Calculations on La_Ni in dinickel silicide (Ni2Si) (Pnma, orthorhombic) (the lowest of the inequivalent sites) with PBEsol on r²SCAN geometries (remark: not checked against measurements) yield a solution energy of La relative to bulk La and bulk Ni of 4.40 eV.

Calculations on the Hf_Al-N_O associate in theta-aluminium oxide (charge -1, spin 1/2, on the Al site with 6 O at a mean 1.93 Å and the O site with 4 Al at a mean 1.93 Å, about Cs symmetry, nucleus: Hf with 1 N at 2.02 Å and 5 O at 2.04 to 2.29 Å, part of the defect and with the most spin) with HSE06 yield a Voronoi spin population of the atom of 0.367 electrons, a net s-electron spin within the atom's projector augmented-wave sphere of 0.007 electrons, a p-orbital spin population in the atom's PAW sphere of 0.006 electrons and an integrated d spin density inside the atomic PAW sphere of 0.271 electrons.

With HSE06-D3(BJ)//r²SCAN+rVV10, we obtain for the etch step H(g) → H (on the site's neighbour Si), with the surface's Si-Si parted (the first reaction of H• near the Si-Si back bond of (*Si)2(*SiH)SiH; biaxially strained by +2%) on Si(100)-(2×1), with one H on each dimer atom (1.23 nm² cell) (remark: its k-points omit Γ, so the gap may be too wide) a calculated pre-reaction bandgap of the thin slab with surface states of 2.08 eV, a highest occupied level of the slab relative to the vacuum level before reaction of -5.68 eV, a slab LUMO energy vs. vacuum before the reaction step of -3.60 eV and a calculated energy gap E_g of the thin slab with its surface states after reaction, before product desorption of 1.18 eV.

Calculations on Re_Ga in ordered Ga0.125Al0.875N (Cm, monoclinic) (an ordered alloy) with DD-RSH-CAM yield a zero-phonon line for electron capture in charge state +2 of 3.17 eV, an E_rel (e⁻ capture at q = +2) of 0.76 eV, a mean energy of the phonons coupled to electron capture by a center of charge +2 of 89 meV, a lower-bound Huang-Rhys factor for capture of an electron by the defect with charge +2 of 8.5, a classical energy barrier to non-radiative electron capture by the defect in charge state +2 of 1.93 eV and a peak photon energy emitted if electron capture by the +2 charge state is radiative of 2.41 eV.

With TASK, we obtain for an O vacancy with added F near the interface of Al2O3 on As-terminated In0.5Ga0.5As(001) (1.8 Å into the amorphous Al2O3 from interface 1, the upper As-terminated (001) face of In0.5Ga0.5As against Al2O3) (remark: one site in one model; shallow levels aren't counted) an equilibrium trap charge state with the Fermi level at E_v of In0.5Ga0.5As of 1 e and a charge state with the lowest formation energy for E_F at the CBM of In0.5Ga0.5As of -1 e.

Calculations on the B_Al-H_i associate in w-aluminium nitride (net spin 0 μB at charge +1 and 1 μB at charge 0) with DD-r²SCAN (remark: one charge is never the lowest (negative U)) yield a mass-weighted structural difference ΔQ = (Σ m_i ΔR_i²)^½ between charge states +1 and 0 of 1.21 amu^½ Å and a max. atomic displacement, +1/0 of 0.19 Å.

Calculations on one adsorbed Zr atom on an Zn(0001) substrate with RPBE (remark: the same calculation in r2SCAN+rVV10 missed its lab check on barriers) yield a lowest hopping diffusion barrier of 0.885 eV.

With r2SCAN, we obtain for polar orthorhombic (Pca21) ZrO2 with Nd on 6.25% of the cation sites and compensating vacancies on 1.56% of the O sites ((111) film at 0% biaxial strain, one quasi-random Zr30Nd2O63 cell, uniform polarization reversal through the tetragonal structure) (remark: the same calculation in r2SCAN+rVV10 missed its lab check; real films switch at far lower fields) an intrinsic coercive field from the maximum slope of the switching path, forward of 7.2 MV/cm and an intrinsic coercive field for backward switching, from the steepest slope of the energy path of 10.7 MV/cm.

With harmonic transition-state theory on r²SCAN+rVV10//rev-vdW-DF2, we obtain for the reaction Ru(dmbd)(CO)* → Ru(dmbd)* + CO* on Al/Ru-terminated RuAl(110) (dmbd: 2,3-dimethylbutadiene) (remark: the same calculation in rev-vdW-DF2 missed its lab check on barriers; the slab's lower magnetic state isn't used) a lg(k_fwd/s⁻¹) at 200 °C of 9.0, a lg(k_fwd/s⁻¹) at 300 °C of 9.9, a lg(k_fwd/s⁻¹) at 400 °C of 10.5 and a log10(k_rev/s⁻¹) at 300 °C, per site at unit coverages of 8.7.

Calculations on the third transition state in the aqueous cleavage of the Si-O bond of Si(CF3)(OH)2-OSiH3 (a cluster model of a low-k film or a silane's monolayer) by HF2⁻ (3 further explicit waters, etchant at 1 mol/L, associative path; at this point: Si-O breaks) with B3LYP-D4/C-PCM yield a Si–O distance to the leaving group of 2.277 Å and an imaginary frequency (absolute value) of 122 1/cm.

With harmonic transition-state theory on r²SCAN+rVV10//rev-vdW-DF2, we obtain for the reaction Al(CH3CH(CH2)CH3)(N(CH3)2)* → Al(N(CH3)2)* + CH3CH(CH2)CH3* on Al-terminated D023-ZrAl3(110) (remark: the same calculation in rev-vdW-DF2 missed its lab check on barriers) a lg(k_fwd/s⁻¹) at 200 °C of 4.0, a lg(k_fwd/s⁻¹) at 300 °C of 5.5, a lg(k_fwd/s⁻¹) at 400 °C of 6.6 and a log10(k_rev/s⁻¹) at 300 °C, per site at unit coverages of 10.7.

Calculations on Fe on Hf's site in HfSiO4 (I41/amd) (net spin 7 μB at charge +1 and 6 μB at charge 0, in a metastable form at charge 0) with HISS yield a mass-weighted structural difference ΔQ = (Σ m_i ΔR_i²)^½ between charge states +1 and 0 of 3.44 amu^½ Å and a max. atomic displacement, +1/0 of 0.28 Å.

Calculations on the reaction Si-C + CH3OH → Si-OCH3 + H-C of one molecule with one Si-C bond in H-free amorphous silicon oxycarbide with 9 at.% C (Si42C10O64 model) (at one 1.95 Å bond picked as typical, with the attacked Si bonded to 2 O and 2 C, and the leaving C to 4 Si at angles of 96°, 103° and 127° to the bond, at the transition state) with r²SCAN+rVV10 (remark: the glass is a bond-switching model) yield a QTAIM charge of the attacked Si center of 3.07 e, a net Bader charge on the departing C of -2.44 e, an AIM charge on the oxygen atom from the reactant molecule of -1.34 e and a partial charge (Bader) on the transferred H of 0.49 e.

With r2SCAN, we obtain for an O atom (bonded to 1 In and 2 Ga; 3.31 Å from the defect) at interstitial H (charge -1; as a hydroxyl; nearest metals Zn at 2.7 Å, Ga at 2.7 Å, Ga at 2.9 Å, In at 2.9 Å and Ga at 3.2 Å) in a-In–Ga–Zn–O with cation ratio In:Ga:Zn = 1:3:2 (remark: such values missed their lab check; a learned potential made the glass; metals trap two of the electrons, and in HSE06 such forms are almost never as stable as charge +1) a ¹⁷O QCC (C_Q) of 5.07 MHz and a quadrupolar asymmetry parameter η_Q of 0.30.

Calculations on an O atom (in C5H7CuO2; bonded to C and Cu; one of 2 alike) of the adsorbed product of the step O-H* + Cu(acac)2 → O-Cu(acac)* + Hacac on (101)-oriented α-cristobalite SiO2 with a single-silanol surface concentration of 4.9 × 10¹⁴ cm⁻² (coverage 0.61 per nm²) with r²SCAN ΔSCF on r²SCAN+rVV10 geometries (remark: not checked against measurements; the product may have lower forms) yield an oxygen 1s core-electron binding energy shift (ΔCEBE) from O bonded to 2 H in gaseous H2O of -1.97 eV, an O 1s initial-state shift vs. O bound to 2 H in H2O(g) of 1.40 eV and a core-hole screening part of the O 1s CLS relative to O coordinated to 2 H in an isolated H2O molecule of -3.37 eV.

Calculations on a Si dangling bond (backed by three Si) with B in place of the Si near the interface of Al2O3 on Si(001) (0.9 Å into the Si from interface 1, the upper (001) face of Si against Al2O3) with r2SCAN (remark: one site in one model; not checked against measurements) yield a passivation reaction energy (negative if exothermic) exchanging atoms with α-rhombohedral B and Si (Fermi level at mid-gap of Si) of 0.31 eV.

With HSE06 on r²SCAN geometries, we obtain for an O atom (bonded to 2 In and 2 Zn; 2.65 Å from the defect) at two interstitial H from a split H2 (charge 0; as one H on metal and a hydroxyl; the metals nearest to either H are In at 1.8 Å, Zn at 2.3 Å, Zn at 2.4 Å, In at 2.8 Å and In at 2.8 Å) in a-InZnO (In:Zn = 5:1) (remark: such values missed their lab check; a learned potential made the glass) a ¹⁷O QCC (C_Q) of -1.89 MHz.

With RPBE + harmonic transition-state theory on rescaled rev-vdW-DF2 geometries and vibrations, we obtain for hydrogen diffusion from below toward the Mo(111) surface (the most weakly bound atom of an adsorbed layer of 15.5 H atoms/nm² (8 per cell), with the others left on the surface, from its most stable site up to 2.15 Å deep to that on the surface, no tunneling) (remark: not checked against measurements; a lower route may have been missed; rough, as the saddle is mainly a motion of other atoms) a common logarithm of the first-order rate constant (s⁻¹) at 200 °C of 11.5, a common logarithm of the first-order rate constant (s⁻¹) at 300 °C of 11.8 and a common logarithm of the first-order rate constant (s⁻¹) at 400 °C of 12.0.

With optB88-vdW on rev-vdW-DF2 geometries, we obtain for an ordered monolayer of the carboxylic acid C7H6O2 (R-COOH → RCOO* + ½ H2, R = phenyl) on bare CoSi2(111), ending in a Si-Co-Si trilayer (3.28 molecules per nm², 2 per cell) (remark: not checked against measurements) a SAM formation energy per molecule vs the unfunctionalized surface and gas-phase precursor (negative if exothermic) of -1.50 eV.

With rev-vdW-DF2, we obtain for Si2H6 adsorbed on Ir(211) precovered with 12.8 F per nm² (1.09 nm² cell) (remark: this method missed its lab check on clean surfaces; the layer rearranges into a higher form than its reference, and a lower one may exist; a pose with a barely broken bond is lower; an adsorbed state may be short-lived; it may split as it lands) an E_ads (negative if bound) of -1.08 eV.

With r²SCAN ΔSCF on r²SCAN+rVV10 geometries, we obtain for a Hf atom (bonded to 4 I, and to 2 O of the surface) of intact adsorbed HfI4 on clean (-111) face of HfO2 in the monoclinic phase (coverage 0.76 per nm²) (remark: not checked against measurements; less sure for a transition metal in a compound) a hafnium 4f7/2 core-electron binding energy shift (ΔCEBE) from Hf bonded to 4 I in gaseous HfI4 of -1.42 eV, a Hf 4f7/2 initial-state shift vs. Hf bound to 4 I in HfI4(g) of -0.59 eV and a core-hole screening part of the Hf 4f7/2 CLS relative to Hf coordinated to 4 I in an isolated HfI4 molecule of -0.83 eV.

Calculations on an added F atom (bonded to 1 Ga at 1.93 Å and 1 Zn at 2.11 Å with an angle of 117°; 2.6 Å into the amorphous InGaZnO4 from the interface) at Sn on Ga's site with added F (charge 0; 2.8 Å into the amorphous InGaZnO4 from the interface) in a stack of bilayer of a-Al2O3 on top of a-InGaZnO4 with r²SCAN ΔSCF on HSE06 geometries (remark: atoms' shifts narrowly missed their lab check; one small model of the interface; includes a wider rearrangement of the stack) yield a XPS binding energy of F 1s from the valence-band edge of amorphous InGaZnO4, with single-line calibration to experiment of 682.33 eV.

With ωB97M-V/SMD//B3LYP-D4, we obtain for the aqueous cleavage of the Si-H bond of Si-H at a corner of a ten-atom cage cut from silicon and capped with H, as on a (111) face (a cluster model of silicon) by HF with H3O⁺ (3 further explicit waters, etchant at 1 mol/L, its parts already together, direct path with no adduct) (remark: this method missed its lab check) a ΔG of the reactant complex vs. separated reactants (25 °C) of 32.0 kJ/mol, a ΔG‡ vs. separated reactants (Si–F formation, Si–H cleavage, H transfer, 25 °C) of 143.0 kJ/mol and a Gibbs energy ΔG of the post-reactive complex relative to the reactants at infinite separation (25 °C) of -34.1 kJ/mol.

Calculations on hydrogen-doped cubic SrTiO3 (space group Pm-3m), 1.23% O-site substitution, 6.2×10²⁰ cm⁻³ (periodic array of neutral dopants, at the undoped r2SCAN lattice, no spin-orbit coupling) with r2SCAN (remark: not checked against measurements) yield a band velocity at E_F normalised to the undoped value after correction for band folding by the dopant array of 0.95, a Fermi-surface spectral weight of the unfolded band of 99 %, a H character of the band at the Fermi surface of 0.0 % and a host band weight on the substitution site before doping (at the Fermi surface) of 0.0 %.